First-principles data

formula	symmetry	system	method	remark	result
Ca2SnPF3	P4/nmm	-	r2SCAN	-	calculated band gap 0.00 eV
CsCuFe2Se3S	Pc	-	HSE06	-	calculated band gap 1.60 eV
FeCuAlGe	F-43m	-	PBEsol	-	shear modulus 29 GPa; Young's modulus 83 GPa
Li4Cr3Nb2V3O16	Cm	-	r²SCAN+U	not an altermagnet	spin polarisation of a current along its best direction 0.00 %; largest altermagnetic splitting 0.00 eV; mean altermagnetic splitting 0.000 eV
ZnPtS2	P42/mmc	-	r2SCAN	-	bulk modulus 104 GPa
La2Nb2O7	Fd-3m	-	r2SCAN	the magnetic order is undecided	magnetic moment 0.00 μB per atom
SrGeIrO6	P312	-	r2SCAN	-	net moment per magnetic atom with spins free to turn 0.00 μB
CaTaWC	Cmcm	-	r2SCAN	-	magnetic moment 0.00 μB per atom
PtAl4Ge5	P-1	-	r2SCAN	-	volume 20.4 Å³ per atom
ScAl3C3	Pnma	-	r2SCAN	-	density 3.32 g/cm³; energy above competing phases -85 meV/atom; cohesive energy 5.88 eV/atom
Cu2BeO3	P-4m2	-	a test of r²SCAN+U's magnetic order (no splitting calculated)	not an altermagnet	mean altermagnetic splitting in HSE06 0.000 eV
SrCrSnAs2	Pbcm	-	r2SCAN	-	magnetic moment 0.00 μB per atom
IrTaO5	Cmmm	-	r²SCAN+rVV10	-	formation energy -1.90 eV per atom
Mn2SiC	R-3m	-	r2SCAN	-	magnetic moment 0.00 μB per atom
Zr3O7	P-1	-	r²SCAN+rVV10	-	calculated least direct gap 2.29 eV
In3SbS4	P1	spin-paired calculation	r²SCAN+rVV10	-	volume 22.8 Å³ per atom